Computed values

According to r2SCAN+rVV10, CH₃F precursor or reactant on an unpassivated monoclinic HfO₂(1̄11) surface (molecular adsorbate, areal density 0.76 nm⁻²) has a surface deformation energy of 0.08 eV, an E_def(adsorbate) of 0.04 eV, an interaction energy (E_int) of the distorted fragments, adsorbate and surface of -0.92 eV, a ΔE_c,nl on adsorption (nonlocal dispersion term) of -0.17 eV, a ΔZPVE upon adsorption of 0.05 eV and a highest harmonic wavenumber of the adsorbate of 3168 cm-1.
According to r2SCAN molecular dynamics, the S knock-on in MoS₂ (molybdenum disulfide) (2H phase, one run with a 15.7 eV PKA bonded to 3 Mo atoms, 150-atom cell at 0 K, r2SCAN+rVV10 lattice constants, PKA launched ~3° off [101̄0] and 65° from the vector to a bonded neighbour, aimed 1.4 Å wide of the Mo atom 3.7 Å in front) has an E_pot(t = 442.45 fs) − E_pot(perfect crystal) of 9.48 eV.
At the ωB97M-V/SMD//B3LYP-D4 level, the aqueous cleavage of the Si-Si bond of Si(SiH3)(OH)2-SiH3 (a cluster model of silicon) by OH⁻ (2 further explicit waters, etchant at 1 mol/L, associative path) (remark: this method missed its lab check; the change with temperature is unreliable) shows an activation free energy at 80 °C (largest rise from the reactants or any earlier minimum) of 45.2 kJ/mol and a base-10 logarithm of the per-bond Eyring rate in s⁻¹ at 80 °C and an etchant concentration of 1 mol L⁻¹ of 6.2.
According to HSE, the La(Hf)–V(O) pair in hafnon (hafnium silicate) (charge 0, spin 1/2, about Cs symmetry, nucleus: O with 1 Si at 1.61 Å and 2 Hf at 2.21 to 2.25 Å, 1.61 Å from the atom with the most spin) (remark: this charge is never the stable one) has a N_p↑ − N_p↓ in the atom's PAW sphere of 0.063 electrons.
At the HSE06 on r2SCAN geometries level, an O atom (of a hydroxyl; neighbours Ga at 1.89 Å (which has 5 O), Ga at 1.89 Å (4 O); H at 1.001 Å; 1.0 Å from the defect) at interstitial H (charge -1; as a hydroxyl; nearest metals Ga at 2.4 Å, Ga at 2.5 Å, Ga at 2.5 Å, Ga at 2.6 Å and Zn at 2.6 Å) in amorphous Ga-Zn oxide (Ga:Zn = 5:1) (remark: such values missed their lab check; a learned potential made the glass; metals trap two of the electrons; includes a lasting rearrangement of the glass) shows a ¹⁷O C_Q of 7.22 MHz and a η_Q of 0.24.
At the DD-RSH-CAM level, the point defect P(Mg) in magnesium aluminate spinel (remark: the host's gap may be too wide) shows a transition level (3+/+) above E_v of 6.05 eV, a transition level (3+/+) below E_c of 3.19 eV, a transition level (+/-) above E_v of 6.86 eV and a transition level (+/-) below E_c of 2.38 eV.
At the rev-vdW-DF2//r2SCAN+rVV10 level, the removal of one surface atom as GeCl4(g) on Cl-terminated Ge(111) (one Cl per top Ge atom) with 1.6 Cl per nm² additionally adsorbed (A = 1.25 nm² per surface cell) (remark: not checked against measurements; a rebuilt layer, which a real surface needn't reach; an upper bound) shows a removal energy at the easiest site found, with any ligands taken from the surface of 1.06 eV.
At the GGA-PBEsol level, TiB₂ (titanium diboride) (P6/mmm) (AlB₂-type, uniaxial tension along [0001], other stress components relaxed) shows a true tensile stress σ at ε = 15% of 48.6 GPa, a true tensile stress σ at ε = 17.5% of 53.2 GPa, a true tensile stress σ at ε = 20% of 56.9 GPa, a true tensile stress σ at ε = 22.5% of 59.9 GPa and a true tensile stress σ at ε = 25% of 62.4 GPa.
At the HSE level, the In(Ga)–V(Ga) pair in wurtzite gallium nitride (charge 0, spin 3/2, about Cs symmetry, nucleus: In with 4 N at 2.06 to 2.15 Å, part of the defect, 3.22 Å from the atom with the most spin) (remark: the isotropic part lacks core polarization) shows a ¹¹⁵In isotropic hyperfine constant of -25.1 MHz and an axial hyperfine parameter b for indium-115 (with A∥ = a + 2b) of 0.78 MHz.
At the r2SCAN molecular dynamics level, one impact of a neutral 25 eV Ne atom on bare (100) face of Si with tilted dimers in p(2×2) periodicity (impact along the surface normal, target point offset 0.1 Å from the highest Si, initial lateral distances 0.10 Å to top Si and 1.82 Å to subsurface Si (1.4 Å deep), substrate temperature 0 K, at the time of maximum force on the incident particle) (remark: one trajectory, not a mean) shows a force felt by the impacting particle of 50.6 eV/Å, an internuclear distance between the projectile and the closest Si atom of 1.16 Å and a projectile kinetic energy of 5.51 eV.
At the HSE level, P on Si's site next to a vacancy of Si in alpha-quartz SiO2 (P3221) (net spin 1 μB at charge -2 and 0 μB at charge -3, in a metastable form at charge -3) (remark: one charge is never the lowest (negative U); an unsure charge correction; one vibration describes it poorly; such barriers missed their lab check, and real ones can be far lower) shows a classical electron capture barrier at charge -2 from the configuration coordinate diagram of 0.02 eV and a Marcus-theory energy barrier to electron capture, initial charge -2 of 0.08 eV.
At the HSE level, the Hf(Al)–Oᵢ pair in corundum (alumina) (charge +2, spin 1/2, about C1 symmetry, nucleus: O with 1 O at 1.35 Å and 3 Al at 1.90 to 2.14 Å, 1.35 Å from the atom with the most spin) shows a ¹⁷O principal hyperfine coupling constant (smallest in magnitude) of 12.6 MHz, an oxygen-17 hyperfine interaction tensor eigenvalue with the middle absolute value of 17.8 MHz, an oxygen-17 hyperfine interaction tensor eigenvalue farthest from zero of -72.5 MHz and a core-polarization contribution to the ¹⁷O isotropic hyperfine coupling constant of 20.8 MHz.
According to ωB97M-V/C-PCM//B3LYP-D4, the aqueous reaction Si(CH3)2(OSiH3)(CH=CH2) + H2O → Si(OH)(CH3)2(CH=CH2) + SiH3(OH) (purely implicit solvation in pure water, undissociated molecules at 1 M) (remark: checked against only a few measurements) has a free-energy change ΔG from reactants to products at 25 °C of 8.5 kJ/mol.
According to RPBE//rev-vdW-DF2, the reaction cyclo[CCHCH(O)CHCH]* → cyclo[CCCHCH(O)CH]* + H* on Ir(100) has an energy barrier for the surface reaction from the adsorbed initial state of 0.52 eV.
According to TASK, carbon on the oxygen site near the interface of a-HfO₂ on a-InGaZnO₄ (0.9 angstroms inside the InGaZnO₄ (amorphous) from interface 1) (remark: one site in one model; the glass itself may hold the carrier; includes a wider rearrangement of the stack; the same calculation in HSE06 missed its lab check) has a 0/-2 trap level above the valence band edge of amorphous InGaZnO₄ of 2.41 eV.
According to r2SCAN+rVV10 on rev-vdW-DF2 geometries, an ordered monolayer of the phosphonic acid C11H26NO3P (R-PO(OH)2 → RPO3H* + ½ H2, R = 11-aminoundecyl) on bare Ag(111) substrate (2-molecule cell, 3.97 molecules/nm²) (remark: not checked against measurements) has a per-molecule reaction energy ΔE_r (from the uncoated surface and gaseous reactant, ΔE_r < 0 favorable) of -2.35 eV and a work function of the surface without the monolayer of 4.55 eV.
At the r2SCAN+rVV10 with spin–orbit coupling level, a single Cs atom adsorbed on a suspended h-BN monolayer (remark: the electrons may not be bound; such values missed their lab check) shows a donor level (+/0) above E_v of 3.06 eV and a vacuum-referenced (+1/0) charge transition level of -2.98 eV.
At the r2SCAN+rVV10 on rev-vdW-DF2 geometries level, an ordered monolayer of the phosphonic acid C7H9O3P (R-PO(OH)2 → RPO3H* + H*, R = benzyl, H* on a surface anion) on bare anatase TiO₂(101) slab (remark: not checked against measurements; a small difference, which magnifies errors; at one density or more, protons moved, so the layer isn't quite the equation's product) shows a differential reaction energy per molecule from 2.58 to 3.45 molecules/nm² (negative = favorable) of -2.2 eV and a differential reaction energy per molecule from 3.45 to 5.17 molecules/nm² (negative = favorable) of -1.2 eV.
At the r2SCAN-D4//ωB97X-D3(BJ) level, the gas-phase ligand exchange Ir(hfac)(CO)2 + SiH3N(CH3)2 → Ir(N(CH3)2)(CO)2 + SiH3OC(CF3)(CHC(CF3)(O)) (hfac: hexafluoroacetylacetonate) (remark: not checked against measurements; the saddle lies below the separated products; a far lower saddle may exist) shows an enthalpy of activation at 298 K (singlet pathway, from separated reactants) of 41.9 kJ/mol.
According to HSE06 on r2SCAN geometries, an O atom (bonded to 4 Zn; 3.24 Å from the defect) at interstitial H (charge -1; as H on metal; nearest metals Zn at 1.6 Å, Zn at 1.8 Å, Zn at 3.0 Å, Zn at 3.0 Å and Zn at 3.2 Å) in amorphous gallium-zinc oxide (1:5 Ga:Zn) (remark: such values missed their lab check; a learned potential made the glass; usually not the lowest form at this charge) has a ¹⁷O C_Q of -2.35 MHz.
At the r²SCAN level, ZrO₂:Ce in the polar orthorhombic phase at 12.5% cation substitution, the dopants filling adjacent (100) cation planes in turn (unstrained Zr₂₈Ce₄O₆₄ supercell) (remark: not checked against measurements) shows a Hill bulk modulus, B_H of 196 GPa and a Hill-averaged shear modulus of 97 GPa.
At the optB86b-vdW on r2SCAN geometries level, Zn diffusion by exchange with a vacancy in HfC (hafnium carbide) (Fm3̄m) (substitutional on the Hf site, paired with a Hf vacancy, chemical potentials limited by the elemental phases or spontaneous vacancy formation, competing compounds neglected) (remark: the same calculation in r2SCAN missed its lab check; diffusion in real samples may be far faster) shows an activation energy of diffusion with equilibrium vacancies, Hf-rich of 11.18 eV and an activation energy of diffusion with equilibrium vacancies, C-rich of 9.76 eV.
According to LAK on r2SCAN geometries, heavily Sb-doped GaN (P6₃mc) at a doping level of 6.1×10²⁰ cm⁻³ (1.39% of N replaced) (periodically repeated neutral dopants, lattice constants fixed at the undoped r2SCAN values, no SOC) (remark: not checked against measurements) has a calculated ⟨E⟩ − E_VBM of the Sb p gap level of 0.76 eV, a calculated lowest energy of the Sb-derived p level in the gap, relative to the valence band maximum of 0.66 eV, a calculated Sb p gap-level top, E − E_V of 0.87 eV, an occupancy of the Sb p level in the band gap of 100 % and a Sb share of the in-gap Sb p level of 37 %.
At the RPBE on r2SCAN+rVV10 geometries level, a polar orthorhombic Hf₀.₅Zr₀.₅O₂(111) thin film (space group Pca2_1) with platinum (111) top and bottom electrodes shorted together (6 cation planes thick, ordered alloy, fcc Pt strained to fit the film, abrupt single-domain model, polarization counted from cubic fluorite, with Si in place of all the outermost cations at its top interface, at the bottom electrode) (remark: the same calculation in r2SCAN+rVV10 missed its lab check; an electrode reconstructed; rough, as the potential in the film isn't linear; includes any change in the interface's bonding) shows a Φ_n(P away from electrode) − Φ_n(P toward electrode) of -0.23 eV.